We ran r2SCAN+rVV10 on Ca2LaSb2 [P-3m1, trigonal] and found that its Im ε_inter at ħω = 0.5 eV is 14, its Im ε_inter at ħω = 0.75 eV is 7.7, its Im ε_inter at ħω = 1 eV is 4.3, its Im ε_inter at ħω = 1.25 eV is 2.3, its Im ε_inter at ħω = 1.5 eV is 2.4 and its Im ε_inter at ħω = 2 eV is 4.3.
We ran r²SCAN on NaCr5Se8 [C2/m] and found that its C44 is 25.5 GPa, its C55 is 26.9 GPa, its C66 is 30.9 GPa, its C15 is 7.0 GPa, its C25 is 3.0 GPa and its C35 is 9.2 GPa.
When KV5Se8 [Cm, monoclinic] is calculated with r2SCAN shifted to the HSE06 gap, the n(589 nm) nearly ⊥ ab is 2.86, the nb(589 nm) is 3.12 and the n (λ = 589 nm, E at 5° to a) is 3.20.
When VMnCoGa [P-43m, cubic] is calculated with r²SCAN, the V 3d orbital occupancy per atom is 3.9, the centre of gravity of the occupied V 3d states with respect to the Fermi energy is -1.98 eV, the Mn 3d orbital occupancy per atom is 5.8, the centre of gravity of the occupied Mn 3d states with respect to the Fermi energy is -2.19 eV, the Co 3d orbital occupancy per atom is 7.9 and the centre of gravity of the occupied Co 3d states with respect to the Fermi energy is -2.11 eV.
We ran r²SCAN on NaAg2RhF6 [R-3, rhombohedral] and found that its average Na Bader charge is 0.91 e, its average Ag Bader charge is 0.80 e, its average Rh Bader charge is 1.66 e and its average F Bader charge is -0.69 e.
We ran r²SCAN on Ca7La4Ge6 [C2/m] and found that its NN Ca–Ge separation is 2.90 Å, its NN La–Ge separation is 3.20 Å and its nearest-neighbour Ca–Ca distance is 3.21 Å.
We ran r2SCAN+rVV10 on SrCaMgBi2 [Cmc2_1, orthorhombic] and found that its Ca quadrupolar coupling magnitude is 1.22 MHz, its highest NQR transition frequency for Ca is 0.261 MHz, its EFG Vzz (Mg) is 0.92 ×10²¹ V/m², its asymmetry parameter η of the Mg EFG tensor is 0.63, its Mg quadrupolar coupling magnitude is 4.42 MHz and its highest NQR transition frequency for Mg is 1.24 MHz.
When Y10Ge3Si3 [P-62m] is calculated with r²SCAN, the Im ε_inter at ħω = 3 eV is 12 and the Im ε_inter at ħω = 5 eV is 9.0.
We ran r²SCAN on Pd3GeBi2 [Cmc21] and found that its absorption cross section per unit volume of a small sphere in water from 400 to 700 nm is 14 μm²/μm³ and its absorption cross section per unit volume of a small sphere in water from 700 to 1350 nm is 3.6 μm²/μm³.
When AcHI2 [R3m, rhombohedral] is calculated with r2SCAN+rVV10, the formation energy per atom is -1.5 eV/atom.
We ran r2SCAN+rVV10 on TlDyS2 [R-3m] and found that its effective mass of holes in the a–b plane is 0.60 m0 and its hole effective mass along [001] is 0.20 m0.
We ran r²SCAN on V17Mn3Si12 [Amm2, orthorhombic] and found that its volume per atom is 13 Å³/atom.
When Am6HfO12 [R-3, rhombohedral] is calculated with r²SCAN, the Fermi-level density of states g(EF) in the presence of SOC is 0.64 per eV per atom.
We ran r2SCAN+rVV10 shifted to the HSE06 gap on Pa3TeBr7 [P3m1, trigonal] and found that its ordinary index no at 589 nm (E ⊥ c) is 1.61 and its index of refraction along c at a wavelength of 589 nm is 2.05.
We ran HSE06 on C20H18Fe3N4O18 [P-1] and found that its calculated band gap is 1.8 eV.
We ran r²SCAN on monoclinic nickel diphosphide and found that its CBM effective mass is 0.20 m0.
We ran r2SCAN shifted to the HSE06 gap on BaSi(BO3)2 [R-3, rhombohedral] and found that its ordinary index no at 589 nm (E ⊥ c) is 1.73 and its index of refraction along c at a wavelength of 589 nm is 1.69.
When Hf3GeB [Cmcm, orthorhombic] is calculated with r²SCAN, the volume per atom is 17 Å³/atom.
When La3Ag4Si4 [Immm, orthorhombic] is calculated with r²SCAN, the nearest-neighbour Si–Si distance is 2.38 Å, the NN Ag–Si separation is 2.49 Å, the NN La–Si separation is 3.25 Å and the NN La–Ag separation is 3.26 Å.
When RuIr3Ga4 [I4/mmm, tetragonal] is calculated with r²SCAN, the Ga quadrupolar coupling magnitude is 1.13 MHz and the highest NQR transition frequency for Ga is 0.577 MHz.
We ran r2SCAN+rVV10 on KTl2InCl6 [R-3] and found that its distance to the convex hull is 30 meV per atom, its cohesive energy is 3.16 eV/atom, its D_calc is 4.32 g/cm3 and its ΔEf with SOC is -1.509 eV/atom.
When Fr2Rb3H5 [C2/m, monoclinic] is calculated with r2SCAN+rVV10, the density of states effective mass for electrons is 0.70 m0, the Nc at 300 K is 1.5e+19 cm⁻³, the gap to the next-higher conduction band is 0.74 eV, the mh* is 1.2 m0, the m*_DOS,h is 1.4 m0 and the effective density of states in the valence band at 300 K is 4.4e+19 cm⁻³.
When TlNpVO6 [C2, monoclinic] is calculated with r²SCAN, the NN V–O separation is 1.70 Å, the NN Np–O separation is 1.78 Å and the NN Tl–O separation is 2.84 Å.
When BaLa2Cu6 [P6/mmm] is calculated with r²SCAN, the Ba 5p orbital occupancy per atom is 6.0, the centre of gravity of the occupied Ba 5p states with respect to the Fermi energy is -13.53 eV, the La 5d orbital occupancy per atom is 2.4, the centre of gravity of the occupied La 5d states with respect to the Fermi energy is -2.23 eV, the La 4f orbital occupancy per atom is 0.2 and the centre of gravity of the occupied La 4f states with respect to the Fermi energy is -1.95 eV.